RuFe2Ni in P4/mmm by PET-OMat-S (machine-learned potential) -> ΔEf 0.13 eV per atom
orthorhombic CsF₆KNaSc in #47 by PET-MAD-S 1.6 (machine-learned potential) (remark: doubtful: the cell and its end members may not have kept one structure) -> formation energy referenced to the P4/mmm phases of K₂NaScF₆ and Cs₂NaScF₆ 2.584 meV/atom
rock-salt InP in Fm-3m, (110) surface, 3.9 Å film by PET-OMAD-S (machine-learned potential) -> γ_surf 0.59 J/m^2 [measured: InP (F-43m): surface energy = 0.86 J/m² (single crystal, (110) face, indentation bend fracture)]
trigonal Mn₂SbTe₅V in #156, 2D slab, 1-layer slab by DFT-LDA (remark: doubtful) -> vacuum work function 5.13 eV
Au2CuSn3 in P-31m by revPBE+D3(BJ) -> C33 177.1 GPa, C44 39.97 GPa, ν_VRH 0.353
tetragonal AlRu₂Ta in #123, Mo on the Ta site (Mo_Ta), 1 in every 8 substituted by MACE-MPA-0 (machine-learned potential) -> energy of substitution 1.24 eV
NiFe in Pmmn, (100) surface, 7.5 Å film by DFT-LDA -> calculated electronic band gap 0.00 eV
Mg2Cl3Br in P-6m2, (11-20) surface, 10.8 Å film by PBE+D3(BJ) -> valence band maximum below the vacuum level 6.60 eV
monoclinic HfN₂OSi in #4, Bi on the Si site (Bi_Si), 1 in every 6 substituted by DFT (PBE) -> energy of substitution 6.45 eV
rhombohedral ordered Hg₀.₅Zn₀.₅Se(112̄0) surface in #160, film thickness 8.5 Å by SevenNet-l3i5 (machine-learned potential) -> γ_surf 0.17 J/m^2
monoclinic Co₂FePt in #12 by EAM (force field) (remark: without LO-TO splitting) -> highest-frequency Γ mode without LO–TO splitting 285 cm⁻¹
trigonal AlAsPTl(112̄0) surface in #156, film thickness 6.2 Å by DFT (r2SCAN) -> electron affinity χ 4.70 eV